Computed values

1. Mg2CoH6 (space group #225): DFT (r2SCAN) formation energy -0.24 eV/atom
2. SmCu5Sn (space group #62): DFT (r2SCAN) density 9.01 g/cm³, energy above competing phases 24 meV/atom, states at Fermi level 0.23 per eV per atom
3. TlAgCd2Se4 (space group #121): DFT (PBEsol) formation energy -0.35 eV/atom
4. Al3SbSe4 (space group P21/m): DD-r²SCANH with spin-orbit coupling calculated band gap 1.91 eV
5. BaTeF6 (space group R-3m): r²SCAN+rVV10 calculated band gap 4.19 eV
6. ThIn (space group #227): DFT (PBEsol) density 10.42 g/cm³, states at Fermi level 1.20 per eV per atom
7. Sr4HgO5 (space group C2): DFT (r2SCAN) formation energy -2.48 eV/atom
8. RaYMn2O6 (space group Pmc21): DFT (r2SCAN) density 7.32 g/cm³, energy above competing phases 111 meV/atom, cohesive energy 5.60 eV/atom, states at Fermi level 0.12 per eV per atom
9. Be2(BO3)F (space group R-3c): DFT (r2SCAN) electronic permittivity by r2SCAN 2.21
10. Rb2InGaH4 (space group #38): DFT (r2SCAN) density 3.41 g/cm³, energy above competing phases 9 meV/atom, cohesive energy 2.28 eV/atom
11. UCo4B4 (space group #137), ISPIN = 1: DFT (r2SCAN) density 10.04 g/cm³, cohesive energy 5.76 eV/atom, states at Fermi level 0.807 per eV per atom; vs lab value: UCo4B4 (CeCo4B4 type, P42/nmc): density 9.39 g/cm³ (X-ray diffraction)
12. antifluorite K2S: hybrid DFT (HSE06) calculated least direct gap 3.57 eV